When BH₃* + I* → BH₂* + HI* on Mo(321) (6.3 I/nm² precoverage) (A = 1.11 nm²) is calculated with optB88-vdW//rev-vdW-DF2 (remark: the same calculation in rev-vdW-DF2 missed its lab check on clean surfaces' barriers; an adsorbed state may be short-lived; the barrier may be too high, as the path starts above the reactants' lowest state; the layer rearranges into a higher form than its reference, and a lower one may exist), the Ea,rev (from separately adsorbed products) is 0.93 eV.
We ran optB88-vdW//rev-vdW-DF2 on Si₂Cl₆* dissociation to 2 SiCl₃* on the Si termination of NbSi₂(101̄2), precovered with 3.9 Si per nm² (A = 1.53 nm²) (remark: the same calculation in rev-vdW-DF2 missed its lab check on clean surfaces' barriers; the surface itself rearranges; the search may have missed a lower arrangement of the layer; DFT didn't follow the whole path) and found that its Ea,rev (from separately adsorbed products) is 1.96 eV.
We ran RPBE//rev-vdW-DF2 on the reaction CH3CH2OH* → CH3CH2O* + H* on Ir(111) precovered with 1.9 (Cp) per nm² (1.61 nm² cell) (remark: the layer has a lower arrangement that the search missed) and found that its Ea,rev (from separately adsorbed products) is 0.52 eV.
We ran RPBE//rev-vdW-DF2 on the elementary step SiH₂Cl₂* → SiHCl₂* + H* on Mo₃Si(110) (Si termination) with PF₃ pre-adsorbed at 3.7 per nm² (A = 1.35 nm²) (remark: the layer rearranges into a higher form than its reference, and a lower one may exist) and found that its Ea,rev (from separately adsorbed products) is 0.31 eV, its apparent activation barrier, referenced to the gas-phase reactant is 0.69 eV and its transition-state destabilization relative to the clean surface, both energies referenced to the gas (positive = less stable) is 1.31 eV.
We ran RPBE//rev-vdW-DF2 on the reaction SiH2Cl2* → SiH2Cl* + Cl* on Si-terminated NiSi2(111) precovered with 15.6 Ni per nm² (1.15 nm² cell) and found that its Ea,rev (from separately adsorbed products) is 0.46 eV and its apparent activation barrier, referenced to the gas-phase reactant is -0.44 eV.
We ran RPBE//rev-vdW-DF2 on N₂ dissociation (N₂* → 2 N*) on Ru(101̄5) with 8.9 preadsorbed NH per nm² (A = 1.35 nm²) (remark: the layer rearranges into a higher form than its reference, and a lower one may exist; the barrier may be too high, as the path starts above the reactants' lowest state) and found that its Ea,rev (from separately adsorbed products) is 0.40 eV.
We ran rev-vdW-DF2 on Si₃H₈* → SiH₃SiH₂SiH₂* + H*, Co/Si-terminated CoSi(100), 3.2 Me-amd nm⁻² precoverage (1.56 nm² cell, Me-amd: N,N'-dimethylacetamidinate) (remark: this method missed its lab check on clean surfaces' barriers; the layer rearranges into a lower form than its reference; the layer has a lower arrangement that the search missed) and found that its Ea,rev (from separately adsorbed products) is 0.84 eV.
We ran optB88-vdW//rev-vdW-DF2 on dissociation of adsorbed SiH₃CH₃ into adsorbed CH₃ and SiH₃ on the Si-terminated (112) surface of tetragonal MoSi₂ carrying 1.8 C₆H₆ per nm² (A = 1.65 nm²) (remark: the same calculation in rev-vdW-DF2 missed its lab check on clean surfaces' barriers; an adsorbed state may be short-lived) and found that its Ea,rev (from separately adsorbed products) is 2.27 eV.